HfNbTi$_2$C$_4$(0 1 0) slab [Cm], 7.8 Å thick film by GAM → density of states within about 0.2 eV of the Fermi energy 0.313 states/eV per atom
InGa$_3$AlP$_5$(0 1 0) slab [Cm], 7.8 Å thick film by DFT (PBEsol) → electron affinity (EA) 4.22 eV